* Cs4HF2Br [#47]: LDA (remark: doubtful: the cell and its end members may not have kept one structure) energy of mixing from Cs4H3Br and Cs4F3Br in the Pmmm structure 26.41 meV/atom